Computed values

When rhombohedral K4Ce3PuSe8 (R-3m) is calculated with r2SCAN+rVV10, the density of states effective mass for electrons is 14 m0, the effective density of states in the conduction band at 300 K is 1.4e+21 per cm³, the energy offset of the next same-spin conduction band is 0.05 eV, the hole density-of-states effective mass is 20 m0, the effective density of states at the valence band edge at 300 K is 2.3e+21 per cm³ and the separation of the two highest valence bands in the VBM spin channel is 0.02 eV.
When BaMg2Sb2 (P-3m1) is calculated with r2SCAN+rVV10, the density of states effective mass for electrons is 1.3 m0, the effective density of states in the conduction band at 300 K is 3.6e+19 per cm³, the energy separation to the next conduction band is 1.44 eV, the hole effective mass mp* is 0.48 m0, the hole density-of-states effective mass is 0.98 m0 and the effective density of states at the valence band edge at 300 K is 2.4e+19 per cm³.
When monoclinic C13H9BrOS (P2_1) is calculated with r2SCAN+rVV10, the density of states effective mass for electrons is 2.3 m0, the effective density of states in the conduction band at 300 K is 8.7e+19 per cm³, the energy separation to the next conduction band is 0.09 eV, the hole effective mass mp* is 4.9 m0, the hole density-of-states effective mass is 7.6 m0 and the effective density of states at the valence band edge at 300 K is 5.2e+20 per cm³.
We ran r2SCAN+U on MgSnVF6 (P-31c) and found that its density of states effective mass for electrons is 0.89 m0, its effective density of states in the conduction band at 300 K is 2.1e+19 per cm³, its energy offset of the next same-spin conduction band is 0.53 eV, its opposite-spin CB edge relative to the overall CB minimum is 0.14 eV, its hole effective mass mp* is 21 m0 and its hole density-of-states effective mass is 10 m0.
We ran r2SCAN+rVV10 on rhombohedral Ir(SH)S (R3m) and found that its density of states effective mass for electrons is 1.7 m0, its effective density of states in the conduction band at 300 K is 5.5e+19 per cm³, its energy separation to the next conduction band is 1.37 eV, its hole effective mass mp* is 1.0 m0, its hole density-of-states effective mass is 4.4 m0 and its effective density of states at the valence band edge at 300 K is 2.3e+20 per cm³.
We ran r2SCAN+rVV10 on Cs3Zr2I9 (P63/mmc) and found that its density of states effective mass for electrons is 2.9 m0, its effective density of states in the conduction band at 300 K is 1.2e+20 per cm³, its energy separation to the next conduction band is 0.00 eV, its hole effective mass mp* is 3.4 m0, its hole density-of-states effective mass is 6.2 m0 and its effective density of states at the valence band edge at 300 K is 3.9e+20 per cm³.
We ran r2SCAN+rVV10 on monoclinic K3La2ErSe6 (C2/m) and found that its density of states effective mass for electrons is 1.5 m0, its effective density of states in the conduction band at 300 K is 4.5e+19 per cm³, its energy separation to the next conduction band is 0.23 eV, its hole effective mass mp* is 0.98 m0, its hole density-of-states effective mass is 1.7 m0 and its effective density of states at the valence band edge at 300 K is 5.7e+19 per cm³.
When rhombohedral AmSb5O12 (R-3m) is calculated with r2SCAN, the density of states effective mass for electrons is 11 m0, the effective density of states in the conduction band at 300 K is 8.9e+20 per cm³, the energy offset of the next same-spin conduction band is 1.76 eV, the opposite-spin CB edge relative to the overall CB minimum is 1.85 eV, the hole effective mass mp* is 29 m0 and the hole density-of-states effective mass is 13 m0.
We ran r2SCAN on monoclinic Cu3(OH)2F4 (P2_1/c) and found that its density of states effective mass for electrons is 8.0 m0, its effective density of states in the conduction band at 300 K is 5.6e+20 per cm³, its energy offset of the next same-spin conduction band is 0.00 eV, its opposite-spin CB edge relative to the overall CB minimum is 0.12 eV, its hole effective mass mp* is 5.2 m0 and its hole density-of-states effective mass is 3.7 m0.
When CaCoB14 (Imma) is calculated with r2SCAN, the density of states effective mass for electrons is 0.70 m0, the effective density of states in the conduction band at 300 K is 1.5e+19 per cm³, the energy offset of the next same-spin conduction band is 0.25 eV, the hole effective mass mp* is 2.4 m0, the hole density-of-states effective mass is 3.4 m0 and the effective density of states at the valence band edge at 300 K is 1.6e+20 per cm³.
We ran r2SCAN on orthorhombic LiGdCu2F8 (I222) and found that its density of states effective mass for electrons is 7.9 m0, its effective density of states in the conduction band at 300 K is 5.5e+20 per cm³, its energy offset of the next same-spin conduction band is 0.01 eV, its opposite-spin CB edge relative to the overall CB minimum is 2.71 eV, its hole effective mass mp* is 21 m0 and its hole density-of-states effective mass is 9.7 m0.
When tetragonal MgBeSi2P4 (I-4) is calculated with r2SCAN, the density of states effective mass for electrons is 0.41 m0, the effective density of states in the conduction band at 300 K is 6.7e+18 per cm³, the energy separation to the next conduction band is 0.89 eV, the hole effective mass mp* is 0.65 m0, the hole density-of-states effective mass is 2.0 m0 and the effective density of states at the valence band edge at 300 K is 6.9e+19 per cm³.
When Na3AsSe4 (I-43m) is calculated with r2SCAN+rVV10, the density of states effective mass for electrons is 0.48 m0, the effective density of states in the conduction band at 300 K is 8.2e+18 per cm³, the energy separation to the next conduction band is 2.75 eV, the hole effective mass mp* is 1.2 m0, the hole density-of-states effective mass is 2.2 m0 and the effective density of states at the valence band edge at 300 K is 8.5e+19 per cm³.
When monoclinic Cs2Na3Br5 (C2/m) is calculated with r2SCAN+rVV10, the density of states effective mass for electrons is 0.36 m0, the effective density of states in the conduction band at 300 K is 5.5e+18 per cm³, the energy separation to the next conduction band is 1.19 eV, the hole effective mass mp* is 3.0 m0, the hole density-of-states effective mass is 4.7 m0 and the effective density of states at the valence band edge at 300 K is 2.6e+20 per cm³.
When Tl2VSe2F (P21/m) is calculated with r2SCAN, the density of states effective mass for electrons is 4.7 m0, the effective density of states in the conduction band at 300 K is 2.5e+20 per cm³, the energy offset of the next same-spin conduction band is 0.00 eV, the opposite-spin CB edge relative to the overall CB minimum is 0.50 eV, the hole effective mass mp* is 1.5 m0 and the hole density-of-states effective mass is 1.3 m0.
We ran r2SCAN on rhombohedral Sc2Se3 (R-3c) and found that its density of states effective mass for electrons is 4.8 m0, its effective density of states in the conduction band at 300 K is 2.7e+20 per cm³, its energy separation to the next conduction band is 0.00 eV, its hole effective mass mp* is 0.46 m0, its hole density-of-states effective mass is 0.47 m0 and its effective density of states at the valence band edge at 300 K is 8.1e+18 per cm³.
When CuAu-I ordered InGaAs2 is calculated with r2SCAN+rVV10, the density of states effective mass for electrons is 0.031 m0, the effective density of states in the conduction band at 300 K is 1.4e+17 per cm³, the energy separation to the next conduction band is 1.32 eV, the hole effective mass mp* is 0.33 m0, the hole density-of-states effective mass is 0.78 m0 and the effective density of states at the valence band edge at 300 K is 1.7e+19 per cm³.
When monoclinic Cs2SiTeS2 (C2/m) is calculated with r2SCAN+rVV10, the density of states effective mass for electrons is 2.7 m0, the effective density of states in the conduction band at 300 K is 1.1e+20 per cm³, the energy separation to the next conduction band is 0.33 eV, the hole effective mass mp* is 1.5 m0, the hole density-of-states effective mass is 2.2 m0 and the effective density of states at the valence band edge at 300 K is 8e+19 per cm³.
When monoclinic Tl2Tb2HfS6 (C2/m) is calculated with r2SCAN+rVV10, the density of states effective mass for electrons is 1.8 m0, the effective density of states in the conduction band at 300 K is 5.9e+19 per cm³, the energy separation to the next conduction band is 0.12 eV, the hole effective mass mp* is 0.51 m0, the hole density-of-states effective mass is 0.63 m0 and the effective density of states at the valence band edge at 300 K is 1.3e+19 per cm³.
When Rb3DyBi2Te6 (C2/m) is calculated with r2SCAN+rVV10, the density of states effective mass for electrons is 0.80 m0, the effective density of states in the conduction band at 300 K is 1.8e+19 per cm³, the energy separation to the next conduction band is 0.40 eV, the hole effective mass mp* is 1.0 m0, the hole density-of-states effective mass is 5.9 m0 and the effective density of states at the valence band edge at 300 K is 3.6e+20 per cm³.
When SrCo2F6 (P-31m) is calculated with r2SCAN+U, the density of states effective mass for electrons is 26 m0, the effective density of states in the conduction band at 300 K is 3.4e+21 per cm³, the energy offset of the next same-spin conduction band is 0.00 eV, the opposite-spin CB edge relative to the overall CB minimum is 0.37 eV, the hole effective mass mp* is 20 m0 and the hole density-of-states effective mass is 15 m0.
We ran r2SCAN+rVV10 on hexagonal YScH2Br4 (P-6m2) and found that its density of states effective mass for electrons is 14 m0, its effective density of states in the conduction band at 300 K is 1.3e+21 per cm³, its energy separation to the next conduction band is 0.00 eV, its hole effective mass mp* is 2.2 m0, its hole density-of-states effective mass is 3.0 m0 and its effective density of states at the valence band edge at 300 K is 1.3e+20 per cm³.
We ran r2SCAN+rVV10 on rhombohedral NdH2I (R-3m) and found that its density of states effective mass for electrons is 3.9 m0, its effective density of states in the conduction band at 300 K is 1.9e+20 per cm³, its energy separation to the next conduction band is 0.37 eV, its hole effective mass mp* is 0.41 m0, its hole density-of-states effective mass is 0.65 m0 and its effective density of states at the valence band edge at 300 K is 1.3e+19 per cm³.
We ran r2SCAN on trigonal K2LiFeH6 (P-3m1) and found that its density of states effective mass for electrons is 7.1 m0, its effective density of states in the conduction band at 300 K is 4.8e+20 per cm³, its energy offset of the next same-spin conduction band is 0.70 eV, its hole density-of-states effective mass is 24 m0, its effective density of states at the valence band edge at 300 K is 3e+21 per cm³ and its separation of the two highest valence bands in the VBM spin channel is 0.13 eV.